Crystal & Symmetry & Case & Method & Remark & Result \\
\hline
AgGaSe$_{4}$Si & I-4 & strontium dopant on a silver site, at the defect's most favorable μ limit & r2SCAN+rVV10 with HSE06 band edges & - & E$_{form}$ (E$_{F}$ at midgap) 1.83 eV \\
ordered Ga$_{0.875}$Al$_{0.125}$As & F-43m & aluminum vacancy & hybrid DFT (HSE06) & - & (-2/-3) CTL above the VBM 0.95 eV; (-2/-3) CTL below the CBM 0.51 eV \\
titanium tin oxide (TiSn$_{9}$O$_{20}$) & C2/m & aluminum dopant on a tin site, Wyckoff site 2c, atomic coordinates 0, 0, 0.5 & r2SCAN with HSE06 band edges & further charges may be stable & unpaired electron count at charge 0 1; unpaired electron count at charge -1 0.00 \\
Sr-In compound Sr$_{3}$In$_{5}$ & Cmcm & (001) surface plane, half a plane of SrIn termination above Sr & DFT (r2SCAN) & - & vacuum work function 2.8 eV \\